First-principles data

| Compound | Space group | System | Functional | Remark | Result |
|---|---|---|---|---|---|
| gaseous MnCl2 | - | name: manganese dichloride | binary-encounter-Bethe (BEB) theory on Hartree-Fock orbitals with an ωB97M-V threshold | not checked against measurements; its ionization threshold is unsure; Hartree-Fock's electronic state may differ from DFT's | maximum of the total ionization cross section σ_ion(E) for electron collisions 9.40 Å²; peak position of the electron-impact ionization cross section 72 eV |
| NaTl-type LiZn | Fd-3m | - | RPBE + Boltzmann transport with electron-phonon scattering | the same calculation in r2SCAN missed its lab check on Hall coefficients for a constant mean free path | ordinary low-field Hall coefficient RH at 295 K (negative for electrons) 1.18 ×10⁻¹⁰ m³/C; phonon-limited Hall mobility μH at 295 K 13 cm² V⁻¹ s⁻¹ |
| the gas-phase ion-pair formation e⁻ + C2F5CH2OH → C2F5⁻ + CH2OH⁺ + e⁻ | - | parent molecule: 2,2,3,3,3-pentafluoro-1-propanol | B2GP-PLYP-D3(BJ)//ωB97X-D3(BJ) | not checked against measurements | thermochemical threshold at 0 K 9.54 eV |
| AuAl2 (gold dialuminide) | Fm-3m, #225 | O_{i}, preferred site, O with 2 Al nearest neighbors, H2O as O source and H2 as by-product | DFT-r2SCAN | not checked against measurements | solution energy without ZPE correction 0.63 eV; dissolution energy including zero-point vibrational energy 0.40 eV |
| NbCl4 (niobium(IV) chloride) | C2/m, #12 | - | rev-vdW-DF2 | not checked against measurements | ΔfG at T = 200 °C, harmonic, referenced to Nb(s) + Cl2(g) at p(Cl2) = 1 bar -1.143 eV per atom; ΔfG at T = 300 °C, harmonic, referenced to Nb(s) + Cl2(g) at p(Cl2) = 1 bar -1.079 eV per atom; ΔfG at T = 400 °C, harmonic, referenced to Nb(s) + Cl2(g) at p(Cl2) = 1 bar -1.016 eV per atom |
| initially bare cubic TaN(100), after replacing 1.3 N per nm² by 3 F each | - | simulation cell with a 0.77 nm² cross-section parallel to the surface | r2SCAN+rVV10 | from a provisional projection; r2SCAN+rVV10's magnetism here may be an artefact; the starting surface has a lower form | mean ICOHP per F-Ta bond, added F with 1 Ta neighbors -6.62 eV; mean ICOBI per F–Ta bond, added F with 1 Ta neighbours 0.74 |
| gas-phase EI fragmentation RuBr3 + e⁻ → [RuBr2]⁺ + Br + 2e⁻ | - | - | B2GP-PLYP-D3(BJ)//ωB97X-D3(BJ) | not checked against measurements; a ground state's spin is unsure | thermochemical threshold at 0 K 11.31 eV |
| reaction of SiCl3-Cl with aqueous H3O⁺ that breaks the Si-Cl bond by acid hydrolysis | - | associative pathway, 3 additional explicit waters, etchant concentration 1 mol/L | r2SCAN-D4/SMD//B3LYP-D4 | this method missed its lab check; the change with temperature is unreliable; probably too high, as the hydronium must stay beside the bond | log₁₀(k_TST/s⁻¹) per bond (80 °C, [etchant] = 1 M) -0.7; log₁₀(k_TST/s⁻¹) per bond (160 °C, [etchant] = 1 M) -0.1 |
| amorphous In-Ga-Zn-O (In:Ga:Zn = 2:1:2) | - | Zn atom (bonded to 4 O; 3.90 Å from the defect) at interstitial H (charge -1; as H on metal; nearest metals Zn at 1.8 Å, In at 1.8 Å, Zn at 3.0 Å, Ga at 3.0 Å and In at 3.0 Å) | DFT-r2SCAN | such values missed their lab check; a learned potential made the glass; usually not the lowest form at this charge; includes a lasting rearrangement of the glass; the sign means little, as η is near 1 | C_Q(⁶⁷Zn) -16.7 MHz; asymmetry parameter of the nuclear quadrupole interaction 0.97 |
| MFM capacitor at V = 0 (film: Pca21 HfO2 (001), both electrodes: RuO2 (100) with O termination) | - | 8 cation planes thick, rutile RuO2 strained to fit the film, abrupt single-domain model, polarization counted from cubic fluorite | r2SCAN+rVV10 | this method missed its lab check; an electrode reconstructed; sensitive to spin; includes any change in the interface's bonding | n-type Schottky barrier for P away from the electrode relative to P toward it 1.71 eV; n-type SBH difference between polarization states (away from minus toward the electrode, scaled to large film thickness) 2.73 eV; effective screening length of the metal–ferroelectric interface 0.221 Å |
| amorphous In-Ga-Zn-O (In:Ga:Zn = 1:4:1) | - | O atom (neighbours Ga at 1.95 Å (which has 3 O), Ga at 1.96 Å (4 O), In at 2.20 Å (5 O), Zn at 2.20 Å (5 O); 2.54 Å from the defect) at an O vacancy (charge +1; the missing O was bonded to 1 In, 2 Ga and 1 Zn; nearest metals Ga at 1.7 Å, Zn at 2.0 Å, Ga at 2.3 Å, In at 2.4 Å and Ga at 3.5 Å) | LAK on r2SCAN geometries | not checked against measurements; a learned potential made the glass; this form is never the stable one in HSE06 | isotropic component of the ¹⁷O hyperfine tensor -56.7 MHz; principal ¹⁷O HFCC (smallest in magnitude) -45.3 MHz; ¹⁷O HFC tensor principal value of intermediate magnitude -45.8 MHz; ¹⁷O hyperfine principal value (largest in magnitude) -78.8 MHz |
| C (carbon) | Fd-3m, #227 | shear displacement of 1/2[1-10] across the (111) slip plane, shuffle set, p = 2×10²⁰ cm⁻³ | DFT-r2SCAN | not checked against measurements | unstable stacking fault energy γ_usf with in-plane relaxation also allowed 8816 mJ/m²; position of the unstable stacking fault as a fraction of the slip vector (normal and lateral relaxation) 0.5 |
| tungsten-electrode stack, W(110)/a-Al2O3/W(110), with one oxygen vacancy | - | d = 1.4 Å from the electrode's outermost plane, interface 1, 1 Al + 3 W coordination, 8.8×10¹³ cm^-2 | DFT-r2SCAN | one site in one model | shortest distance across the vacancy, W-W 2.82 Å |
| polar orthorhombic (Pca21) HfO2 with Ti on 6.25% of the cation sites | - | (111) film at -3% biaxial strain, one quasi-random Hf30Ti2O64 cell | DFT-r2SCAN | not checked against measurements | unit-cell dimension a 5.167 Å; b 4.958 Å; unit-cell edge c 4.996 Å |
| gas-phase reaction [AlMe2(SH)]2 → 2 AlMe2(SH) | - | - | CCSD(T)//PBE0-D3(BJ) | not checked against measurements | reaction enthalpy for dissociation at 298 K 153.9 kJ/mol |
| phosphorus substituted for silicon at the (011) twin boundary in MnP-structured NiSi | - | solute coverage 3.01 atoms/nm² | r2SCAN + Landauer transport | this method missed its lab check on pure metals' clean boundaries; may not be converged | solute-induced increase in specific grain boundary resistance 0.020 fΩ m²; resistance-area product 1.86 fΩ m²; average probability of electron reflection 51.2 %; areal Landauer conductance 0.2751 ×10¹⁵ S/m² |
| gaseous GeH(NH2)2 | - | name: diamidohydridogermanium | binary-encounter-Bethe (BEB) theory on Hartree-Fock orbitals with an ωB97M-V threshold | not checked against measurements | total cross section for ionization by electron impact at 8 eV 0.0934 Å²; total cross section for ionization by electron impact at 10 eV 0.417 Å²; total cross section for ionization by electron impact at 12 eV 0.833 Å²; total cross section for ionization by electron impact at 15 eV 1.85 Å²; total cross section for ionization by electron impact at 20 eV 3.72 Å²; total cross section for ionization by electron impact at 30 eV 6.46 Å² |
| gaseous Si(OMe)3(O2CH) | - | name: (formato)trimethoxysilane | ωB97X-D3(BJ) | - | zero-point energy 4.208 eV |
| antiparallel bilayer of SnSe2 on GaSe with its upper layer shifted 5/6 of the cell's long diagonal from AbbA AcB stacking | - | sites lettered from the bottom, anions in capitals, strained to a common lattice, AbbA BaC is at 1/3 | r2SCAN+rVV10 | not checked against measurements | relative energy ΔE referenced to AbbA BaC stacking 44.26 meV per unit cell; perpendicular distance between facing atomic planes of neighbouring layers 3.619 Å; electrostatic potential step Δφ across the slab (vacuum above minus below) -40.3 mV |
| near-interface H interstitial at Al2O3 on Al0.25Ga0.75N(0001) | - | 2.4 Å into amorphous Al2O3 from interface 1, Ga face (0001) of Al0.25Ga0.75N against Al2O3, bonded to 1 O at charge +1 and to 3 Al at charge -1 | DFT-r2SCAN | one site in one model; a metastable level in HSE06; the same calculation in HSE06 missed its lab check | 0/-1 trap level above the Al0.25Ga0.75N valence band edge 0.90 eV |
| Ta2O5 (ditantalum pentoxide) | C2/m, #12 | - | optB88-vdW//rev-vdW-DF2 | not checked against measurements; has imaginary modes | ΔHf(298 K) from Ta(s) and O2(g, 1 bar), harmonic approximation -3.059 eV per atom |
| C-doped polar orthorhombic Hf0.5Zr0.5O2 (Pca2₁) with C on 6.25% of cation sites | - | 0 GPa, Hf15Zr15C2O64 quasirandom supercell, single configuration | DFT (LDA) | not checked against measurements | unit-cell dimension a 5.191 Å; b 5.006 Å; unit-cell edge c 5.015 Å |
| Cl on O's site in amorphous In-Zn oxide (In:Zn = 1:1) | - | charge +1, as a chloride ion, with Cl bonded to Zn at 2.46 Å, In at 2.62 Å, In at 2.69 Å, In at 2.82 Å | DFT-r2SCAN | a learned potential made the glass | ω_max of the defect (harmonic, host fixed) 249 cm⁻¹; net Bader charge of that chlorine atom -0.68 e |
| adsorbed layer of N(CH3)2 on Si-terminated CoSi2(111) | - | 1.12 nm² of surface per periodic cell | RPBE//rev-vdW-DF2 | not checked against measurements; the surface itself rearranges; at best metastable in rev-vdW-DF2; a forced packing, past saturation | mean formation energy per adsorbate at 7.2 per nm², referenced to CH4(g), NH3(g) and H2(g) 4.06 eV |
| *CH3C(CH2)NH2 → *CH3C(CH2)NH + *H on NiSi2(111) (Si-terminated) | - | - | r2SCAN+rVV10//rev-vdW-DF2 | the same calculation in rev-vdW-DF2 missed its lab check | activation barrier relative to the adsorbed reactant 0.61 eV; transition-state level on the energy profile, with the gas-phase reactant as zero -0.72 eV |
| Ti + Br system (two neutral atoms in free space) | - | lowest state found, referenced to the free atoms | scalar-relativistic MP2 | not checked against measurements | pair potential V(r) at r = 1.5 Å 12.16 eV; pair potential V(r) at r = 1.6 Å 6.770 eV; pair potential V(r) at r = 1.8 Å 0.149 eV; pair potential V(r) at r = 2 Å -2.492 eV; pair potential V(r) at r = 2.2 Å -3.479 eV |
| gaseous ReMe3 | - | name: trimethylrhenium | PBE0-D3(BJ)//ωB97X-D3(BJ) | the singlet is spin-contaminated, so the true gap is probably about twice this | electronic energy difference (singlet minus triplet) 0.37 eV |
| interstitial nitrogen just below the rhodium (100) surface | - | areal nitrogen concentration 1.7 nm⁻², lowest-energy configuration with the atom 2.15–4.3 Å below the surface | rev-vdW-DF2 | this method missed its lab check on pure metals | incorporation energy of N with μ_N = E(NH3) − 3/2 E(H2) (gas-phase molecules, negative when exothermic) 2.39 eV; relative energy (on-surface nitrogen taken as zero) 2.14 eV |
| Ca2 Cd1 Pt2 | Immm, #71 | r2SCAN-relaxed structure, a < b < c | DFT-r2SCAN | - | average Fermi velocity 7.66 ×10⁵ m/s |
| wurtzite AlN with 8.33% Mg and 8.33% Hf on the cation sublattice | - | (0001) film, biaxial strain ε = -2%, one quasi-random cation arrangement in an Al40Mg4Hf4N48 cell | r2SCAN+rVV10 | the same calculation in HSE06 missed its lab check | calculated electronic band gap (counting any defect levels) 3.20 eV |
| AlN (aluminium nitride) | - | C_{N}-Ge_{Al} complex, charge 0, atom: Ge with 1 C at 1.85 Å and 3 N at 1.91 to 1.92 Å, part of the defect | HSE06 ΔSCF on r2SCAN geometries | such values missed their lab check | Ge 2p XPS chemical shift vs. Ge on the Al site (q = +1) -1.30 eV |
| Ruddlesden-Popper Sr2TiO4 with 1 La for Sr and 1 Al for Ti in 4 formula units | - | lowest arrangement found, stress-free, space group Pmm2 | r2SCAN+rVV10 | not checked against measurements | average Al bond length 1.921 Å; shortest Al bond length 1.904 Å; effective coordination number of Al 5.9; maximum Al displacement from the ideal position 0.03 Å; maximum O displacement from the ideal position 0.16 Å |